compound  space group  case  theory  remark  result
o-phase HfO2(100) on an amorphous SiO2 layer  -  added O atom (bonded to 1 Si at 1.59 Å and 1 Hf at 2.06 Å with an angle of 98°; 0.6 Å into the amorphous SiO2 from the interface) at interstitial O (charge -2; 0.6 Å into the amorphous SiO2 from the interface) in a stack  r2SCAN ΔSCF on HSE06 geometries  atoms' shifts narrowly missed their lab check; one small model of the interface; includes this model's interface dipole  core-level O 1s binding-energy shift (relative to the mean line inside the orthorhombic HfO2 without the defect) -1.04 eV
amorphous InGaZnO4 of low density (5.24 g/cm³)  -  O atom (neighbours Ga at 1.82 Å (which has 4 O), Ga at 1.91 Å (4 O), Ga at 1.92 Å (4 O); 1.84 Å from the defect) at an O vacancy (charge +2; the missing O was bonded to 1 In and 2 Ga; nearest metals Ga at 1.9 Å, Ga at 2.2 Å, In at 2.7 Å, Ga at 3.2 Å and Zn at 3.5 Å)  HSE06 ΔSCF on r2SCAN geometries  not checked against measurements; a learned potential made the glass; without the cell's charged background, about 0.2 eV higher per unit of positive charge  O 1s chemical shift in binding energy, referenced to the average of all O sites in the defect-free film 1.12 eV
amorphous Ga2O3 (a-Ga2O3)  -  O atom (neighbours Ga at 1.84 Å (which has 4 O), Ga at 1.86 Å (4 O), Ga at 1.91 Å (5 O)), defect-free, melt-quenched sample 1  r2SCAN ΔSCF  not checked against measurements; a learned potential made the glass  O 1s chemical shift in binding energy, referenced to the average of all O sites in the defect-free film -0.11 eV
HfZrO4  Pc, #7  O–H complex (O_i–H_i), polar orthorhombic phase, Hf and Zr in alternate (001) planes, charge -1, on the O site with 2 Hf at 2.04 to 2.14 Å and 1 Zr at 2.17 Å, atom: O with 2 Hf at 2.05 to 2.07 Å, 1 Zr at 2.18 Å and 5 O at 2.35 to 2.65 Å, part of the defect  PBEsol ΔSCF on r2SCAN geometries  such values missed their lab check  O 1s core-level binding energy shift relative to the average over O sites in the perfect crystal -0.86 eV
o-phase Hf0.5Zr0.5O2(100) on an amorphous SiO2 layer  -  O atom (bonded to 2 Hf at 2.09 to 2.10 Å and 1 Zr at 2.21 Å; 0.3 Å from the defect's centre; 5.5 Å into the orthorhombic Hf0.5Zr0.5O2 from the interface) at an O vacancy (charge +2; 5.7 Å into the orthorhombic Hf0.5Zr0.5O2 from the interface) in a stack  HSE06 ΔSCF  atoms' shifts narrowly missed their lab check; one small model of the interface; the alloy is an ordered stand-in; atoms move off their sites; the defect has rebonded away from its first site  core-level O 1s binding-energy shift (relative to the mean line inside the orthorhombic Hf0.5Zr0.5O2 without the defect) 0.50 eV
a-In–Ga–Zn–O with cation ratio In:Ga:Zn = 5:1:6  -  O atom (neighbours Zn at 1.93 Å (which has 4 O), In at 2.07 Å (5 O), In at 2.12 Å (5 O)), defect-free, melt-quenched sample 4  HSE06 ΔSCF on r2SCAN geometries  not checked against measurements; a learned potential made the glass  O 1s chemical shift in binding energy, referenced to the average of all O sites in the defect-free film -0.14 eV
bare Si(100) in the p(2×2) buckled-dimer reconstruction  -  O atom (bonded to C; one of 2 alike) of intact adsorbed CoCp(CO)2, θ = 0.85 nm⁻²  PBEsol ΔSCF on r2SCAN+rVV10 geometries  not checked against measurements; partly dissociated, with a bond stretched by over 18%; less sure, as electrons probably drifted into a level that the hole pulls down  core-level O 1s binding-energy shift (relative to O bonded to C in gaseous CoCp(CO)2) -0.63 eV
Mo(110), with half a layer of O in threefold hollows (2×1)  -  O atom (bonded to H and O, and to Mo of the surface; donating an H bond to O) of intact adsorbed H2O2, coverage 0.89 per nm²  r2SCAN ΔSCF on r2SCAN+rVV10 geometries  not checked against measurements; at best metastable, as a reacted form is lower  ΔBE(O 1s) vs. O bonded to H and O in H2O2(g), adsorbate-free work function added -2.65 eV; initial-state part of the O 1s shift (relative to O bonded to H and O in gaseous H2O2, after adding the adsorbate-free surface's work function) 2.55 eV; final-state (screening) part of the O 1s shift (relative to O bonded to H and O in gaseous H2O2, after adding the adsorbate-free surface's work function) -5.20 eV
monoclinic ZrO2  P21/c  C on O's site next to Mg on Zr's site, charge +2, on the O site with 3 Zr at 2.05 to 2.16 Å, atom: O with 1 C at 1.31 Å, 1 Mg at 2.22 Å and 2 Zr at 2.47 to 2.65 Å, 1.3 Å from the defect  r2SCAN ΔSCF  such values missed their lab check  O 1s XPS chemical shift vs. the equivalent site in the defect-free crystal 2.80 eV; O 1s core-level binding energy shift relative to the average over O sites in the perfect crystal 2.58 eV; O 1s initial-state CLS vs. the equivalent site in defect-free bulk 2.35 eV; final-state term of the O 1s CLS (referenced to the equivalent site in the defect-free bulk) 0.45 eV
a-In–Ga–Zn–O with cation ratio In:Ga:Zn = 3:2:1  -  O atom (neighbours Ga at 1.84 Å (which has 4 O), Ga at 2.10 Å (5 O), In at 2.26 Å (5 O), In at 2.43 Å (6 O); 3.83 Å from the defect) at an O vacancy holding one H (charge +1; as H on metal; the missing O was bonded to 2 In and 1 Zn; nearest metals In at 1.9 Å, Zn at 2.3 Å, In at 2.6 Å, Ga at 2.9 Å and Ga at 3.3 Å)  HSE06 ΔSCF on r2SCAN geometries  not checked against measurements; a learned potential made the glass; includes a lasting rearrangement of the glass; without the cell's charged background, about 0.2 eV higher per unit of positive charge  O 1s chemical shift in binding energy, referenced to the average of all O sites in the defect-free film 0.35 eV
a-InZnO (In:Zn = 1:1)  -  O atom (neighbours Zn at 1.97 Å (which has 3 O), In at 2.12 Å (5 O), In at 2.23 Å (5 O), In at 2.27 Å (6 O); 2.7 Å from the defect) at an O vacancy (charge +2; the missing O was bonded to 2 In and 2 Zn; nearest metals Zn at 2.3 Å, In at 2.5 Å, In at 2.7 Å, Zn at 3.1 Å and Zn at 3.2 Å)  r2SCAN ΔSCF  not checked against measurements; a learned potential made the glass; without the cell's charged background, about 0.2 eV higher per unit of positive charge  O 1s chemical shift in binding energy, referenced to the average of all O sites in the defect-free film 0.39 eV
TiN(001)/HfO2(010)/TiN(001) heterostructure with HfO2 in the monoclinic phase  -  O atom (bonded to 4 Hf at 2.18 to 2.65 Å; 2.1 Å from the defect's centre; 3.8 Å into the monoclinic HfO2(010) from the electrode's outer plane) at interstitial H (1.7 Å into the monoclinic HfO2(010) from the electrode's outer plane) in a stack  LAK ΔSCF on r2SCAN geometries  atoms' shifts narrowly missed their lab check; one small model of the interface; the stack has a lower, rebuilt form; includes a wider rearrangement of the stack; atoms move off their sites; the shift's zero is unsure by a few tenths of an eV  O 1s core-level binding-energy shift ΔE_B from the mean peak position 3 to 5.5 Å from the metal in monoclinic HfO2(010) with the defect absent -0.50 eV
amorphous In-Ga-Zn oxide (In:Ga:Zn = 1:3:2)  -  O atom (of a hydroxyl; neighbours Ga at 1.96 Å (which has 4 O), Zn at 1.99 Å (4 O), Zn at 2.14 Å (4 O); H at 1.017 Å; 1.02 Å from the defect) at interstitial H (charge -1; as a hydroxyl; nearest metals Ga at 2.4 Å, Zn at 2.5 Å, Zn at 2.5 Å, Zn at 2.7 Å and Ga at 2.7 Å)  HSE06 ΔSCF on r2SCAN geometries  a learned potential made the glass; metals trap two of the electrons, and in HSE06 such forms are almost never as stable as charge +1; includes a lasting rearrangement of the glass; without the cell's charged background, about 0.2 eV higher per unit of positive charge  O 1s chemical shift in binding energy, referenced to the average of all O sites in the defect-free film 1.63 eV
a-Y2O3 on a-SiO2  -  O atom (bonded to 1 Si at 1.65 Å and 2 Y at 2.25 to 2.28 Å; 1.0 Å into the amorphous Y2O3 from the interface) in a stack  HSE06 ΔSCF  atoms' shifts narrowly missed their lab check; one small model of the interface  O 1s binding energy shift relative to the average inside the amorphous Y2O3 1.67 eV
amorphous In-Ga oxide (In:Ga = 1:5)  -  O atom (neighbours Ga at 1.85 Å (which has 5 O), In at 2.04 Å (6 O), In at 2.24 Å (6 O)), defect-free, quenched sample 2  LAK ΔSCF on r2SCAN geometries  not checked against measurements; a learned potential made the glass  O 1s chemical shift in binding energy, referenced to the average of all O sites in the defect-free film -0.87 eV
SiO2 on Si(111)  -  O atom (bonded to 2 Si at 1.60 Å with an angle of 134°; 3.0 Å from the defect's centre; 5.2 Å into the amorphous SiO2 from the interface) at interstitial H (charge -1; 6.0 Å into the amorphous SiO2 from the interface) in a stack  r2SCAN ΔSCF on HSE06 geometries  atoms' shifts narrowly missed their lab check; one small model of the interface  O 1s core-level shift relative to the same atom in the defect-free structure -0.73 eV
zincite (ZnO)  -  Na–Mg complex (Na_Zn–Mg_Zn), charge -1, atom: O with 1 Mg at 1.91 Å, 2 Zn at 1.91 Å and 1 Na at 2.18 Å, 1.9 Å from the defect  HSE06 ΔSCF on r2SCAN geometries  such values missed their lab check  change in oxygen 1s binding energy from its perfect-crystal value -1.26 eV
amorphous Si3N4 with 4.3 NH2 and 4.3 NH per nm²  -  O atom (bonded to C and Hf, and to Si of the surface) of intact adsorbed Hf(OMe)4, coverage 0.86 per nm²  HSE06 ΔSCF on r2SCAN+rVV10 geometries  not checked against measurements; one small patch, and a learned potential made the glass; the surface is metastable, as it has a lower form  O 1s binding energy shift relative to O bonded to C and Hf in gas-phase Hf(OMe)4 -0.83 eV
Al2O3 film on a cation-terminated (001) In0.5Ga0.5As substrate  -  O atom (bonded to 4 Al at 1.81 to 1.99 Å; 3.9 Å from the defect's centre; 3.2 Å into the amorphous Al2O3 from the interface) at an O vacancy (charge +2; 5.8 Å into the amorphous Al2O3 from the interface) in a stack  r2SCAN ΔSCF on HSE06 geometries  atoms' shifts narrowly missed their lab check; one small model of the interface; the alloy is an ordered stand-in; atoms move off their sites  O 1s core-level shift relative to the same atom in the defect-free structure 1.43 eV
(101) surface of α-cristobalite SiO2 with a single-silanol density of 4.9 nm⁻²  -  O atom (in C4H10AlO; bonded to C and Al; accepting an H bond from O) of the adsorbed product of the step O-H* + AlMe2(OiPr) → O-AlMe(OiPr)* + CH4, θ = 0.61 nm⁻²  PBEsol ΔSCF on r2SCAN+rVV10 geometries  not checked against measurements; the product may have lower forms  O 1s binding energy shift relative to O bonded to C and Al in gas-phase AlMe2(OiPr) -0.07 eV
a-In–Ga–Zn–O with cation ratio In:Ga:Zn = 2:1:3  -  O atom (neighbours Ga at 1.88 Å (which has 4 O), Zn at 1.98 Å (4 O), Zn at 2.12 Å (3 O), In at 2.29 Å (6 O); 2.55 Å from the defect) at an O vacancy holding two H (charge 0; as two H on metals; the missing O was bonded to 1 In, 1 Ga and 2 Zn; nearest metals Ga at 1.9 Å, Zn at 2.1 Å, Zn at 2.1 Å, In at 2.4 Å and Zn at 3.3 Å)  HSE06 ΔSCF on r2SCAN geometries  not checked against measurements; a learned potential made the glass  O 1s chemical shift in binding energy, referenced to the average of all O sites in the defect-free film 0.38 eV
a-InZnO (In:Zn = 1:3)  -  O atom (of a hydroxyl; neighbours Zn at 1.96 Å (which has 4 O), Zn at 2.06 Å (4 O), In at 2.27 Å (6 O); H at 1.007 Å; 1.01 Å from the defect) at interstitial H (charge -1; as a hydroxyl; nearest metals In at 2.3 Å, Zn at 2.4 Å, Zn at 2.6 Å, In at 2.7 Å and Zn at 2.7 Å)  HSE06 ΔSCF on r2SCAN geometries  a learned potential made the glass; it may ionize in a larger cell; metals trap two of the electrons, and in HSE06 such forms are almost never as stable as charge +1; without the cell's charged background, about 0.2 eV higher per unit of positive charge  O 1s chemical shift in binding energy, referenced to the average of all O sites in the defect-free film 1.79 eV
(100)-oriented Si0.5Ge0.5 in the 2×1 dimer reconstruction with one chemisorbed H at every dimer atom  -  O atom (in C2H5O2; bonded to C, and to Si of the surface) of reacted acetic acid (turned into C2H5O2 (with H from the slab, on Si)), θ = 0.82 nm⁻²  HSE06 ΔSCF on r2SCAN+rVV10 geometries  not checked against measurements; one random arrangement of the alloy; other products may be lower  O 1s binding energy shift relative to O bonded to C in gas-phase AcOH -1.84 eV
a-In–Ga–Zn–O with cation ratio In:Ga:Zn = 2:1:1  -  O atom (of a hydroxyl; neighbours In at 2.17 Å (which has 6 O), In at 2.25 Å (6 O), In at 2.29 Å (6 O); H at 0.967 Å; 0.97 Å from the defect) at interstitial H (charge +1; as a hydroxyl; nearest metals In at 2.7 Å, In at 2.7 Å, In at 2.8 Å, In at 3.2 Å and Ga at 3.4 Å)  LAK ΔSCF on r2SCAN geometries  a learned potential made the glass; without the cell's charged background, about 0.2 eV higher per unit of positive charge  O 1s chemical shift in binding energy, referenced to the average of all O sites in the defect-free film 2.38 eV
a-InGaO (In:Ga = 1:1)  -  O atom (neighbours Ga at 1.98 Å (which has 5 O), In at 2.18 Å (6 O), In at 2.24 Å (6 O), In at 2.45 Å (4 O); 3.63 Å from the defect) at an O vacancy holding one H (charge -1; as H on metal; the missing O was bonded to 3 In; nearest metals In at 1.7 Å, In at 1.9 Å, In at 2.4 Å, Ga at 3.4 Å and In at 3.4 Å)  r2SCAN ΔSCF  not checked against measurements; a learned potential made the glass; metals trap two of the electrons, and in HSE06 such forms are almost never as stable as charge +1; without the cell's charged background, about 0.2 eV higher per unit of positive charge  O 1s chemical shift in binding energy, referenced to the average of all O sites in the defect-free film -0.44 eV
amorphous In-Ga-Zn oxide (In:Ga:Zn = 1:2:1)  -  O atom (of a hydroxyl; neighbours In at 2.21 Å (which has 6 O), In at 2.25 Å (5 O); H at 0.977 Å; 0.98 Å from the defect) at interstitial H (charge +1; as a hydroxyl; nearest metals Ga at 2.4 Å, In at 2.6 Å, In at 2.7 Å, In at 2.9 Å and In at 3.0 Å)  r2SCAN ΔSCF  a learned potential made the glass; without the cell's charged background, about 0.2 eV higher per unit of positive charge  O 1s chemical shift in binding energy, referenced to the average of all O sites in the defect-free film 0.75 eV
amorphous In-Ga-Zn oxide (In:Ga:Zn = 2:1:2)  -  O atom (neighbours Zn at 1.98 Å (which has 4 O), Zn at 2.03 Å (5 O), In at 2.15 Å (6 O), In at 2.23 Å (5 O); 2.99 Å from the defect) at interstitial H (charge -1; as H on metal; nearest metals Zn at 1.8 Å, In at 1.8 Å, Zn at 3.0 Å, Ga at 3.0 Å and In at 3.0 Å)  HSE06 ΔSCF on r2SCAN geometries  not checked against measurements; a learned potential made the glass; usually not the lowest form at this charge; includes a lasting rearrangement of the glass; without the cell's charged background, about 0.2 eV higher per unit of positive charge  O 1s chemical shift in binding energy, referenced to the average of all O sites in the defect-free film -0.31 eV
Ru(0001), with a quarter layer of O in hcp hollows (2×2)  -  O atom (bonded to C, and to Ru of the surface) of intact adsorbed CO2, coverage 0.99 per nm²  r2SCAN ΔSCF on r2SCAN+rVV10 geometries  not checked against measurements  ΔE_B(O 1s) relative to C-bonded O in CO2 gas with the surface's pre-adsorption work function added -1.87 eV; ΔBE_initial(O 1s) vs. O bonded to C in CO2(g), with Φ of the adsorbate-free surface added 1.22 eV; final-state contribution to the O 1s core-level shift relative to O bonded to C in gas-phase CO2, with the work function of the adsorbate-free surface added -3.09 eV
a-InZnO (In:Zn = 2:1)  -  O atom (of those within 4 Å) whose 1s level changes most at interstitial H (charge -1)  HSE06 ΔSCF on r2SCAN geometries  not checked against measurements; a learned potential made the glass; without the cell's charged background, about 0.2 eV higher per unit of positive charge; some sites aren't minima in HSE06; most sites probably have a lower form  O 1s BE shift vs. the defect-free film's O mean (average of 8 sites) -0.22 eV; minimum ΔE_B(O 1s) over 8 sites, referenced to the mean for O in the defect-free film -0.61 eV; E_b(O 1s, highest of 8 sites) − E_b(O 1s, defect-free film mean) 0.11 eV
amorphous HfO2 on monolayer MoS2  -  O atom (bonded to 4 Hf at 2.06 to 2.44 Å; 4.2 Å from the defect's centre; 4.0 Å into the amorphous HfO2 from the interface) at an O vacancy (charge +2; 6.1 Å into the amorphous HfO2 from the interface) in a stack  PBEsol ΔSCF on HSE06+D3(BJ) geometries  atoms' shifts narrowly missed their lab check; one small model of the interface; includes a wider rearrangement of the stack  O 1s core-level shift relative to the same atom in the defect-free structure 0.81 eV; initial-state O 1s binding energy shift relative to the same atom in the defect-free structure 0.89 eV; contribution of final-state screening to the oxygen 1s XPS shift compared with the same atom without the defect -0.08 eV
a-HfO2 on a-InGaZnO4  -  O atom (bonded to 2 Zn at 1.85 to 1.87 Å and 1 In at 2.01 Å; 3.8 Å from the defect's centre; at the interface) at an O vacancy with added F (charge +1; 0.8 Å into the amorphous InGaZnO4 from the interface) in a stack  HSE06 ΔSCF  atoms' shifts narrowly missed their lab check; one small model of the interface; includes a wider rearrangement of the stack; atoms move off their sites  O 1s core-level shift relative to the same atom in the defect-free structure 0.53 eV
Rh(111) (clean surface)  -  O atom (bonded to C, and to Rh of the surface; accepting an H bond from O) of intact adsorbed hexafluoroacetylacetone (enol), θ = 1.01 nm⁻²  PBEsol ΔSCF on r2SCAN+rVV10 geometries  not checked against measurements  core-level O 1s binding-energy shift (relative to O bonded to C in gaseous Hhfac, after adding the adsorbate-free surface's work function) -3.08 eV